Simulation summary

Task: estimate the r²SCAN result for TiNbCuAl₃ in R3m, rhombohedral (remark: without LO-TO splitting).
Answer: maximum zone-center phonon frequency (no LO-TO splitting) 546 cm-1